Calculated properties

Task: estimate the HSE06 result for cubic Si7Ge (No. 215) (remark: doubtful: it includes the strain energy of another functional's geometry).
Answer: mixing enthalpy (reference states: Ge and Si, both in space group Fd-3m) 5.628 meV/atom